We ran HSE06 on Cs2MnF2Br4 (space group I4/mmm, No. 139) and found that its total magnetic moment per atom is 0.3 μB/atom.
When LaMnSiN (space group P4/nmm, No. 129) is calculated with LDA, the total magnetic moment per atom is 0.3 μB/atom.
We ran HSE06 on Sr2RuRhO6 (space group R-3) and found that its total magnetic moment per atom is 0.3 μB/atom.
When HfFe4Al (space group F-43m, No. 216) (moments aligned in the same direction) is calculated with HSE06, the total magnetic moment per atom is 1.4 μB/atom.
We ran r2SCAN on HgMn2Zn2STe4 (space group P1, No. 1) and found that its total magnetic moment per atom is 1.0 μB/atom.
When TbTe (space group Fm-3m, No. 225) (+2% (110) biaxial strain) is calculated with HSE06, the total magnetic moment per atom is 3.1 μB/atom.
We ran SOGGA on MgFeCl6 (space group R-3, No. 148) (ferromagnetic (0001) planes stacked antiferromagnetically) and found that its total magnetic moment per atom is 0.0 μB/atom.
When hcp Co (space group P63/mmc, No. 194) is calculated with WC, the total magnetic moment per atom is 1.5 μB/atom. Measurements on it find a saturation moment per atom of 1.7 μB (0 K).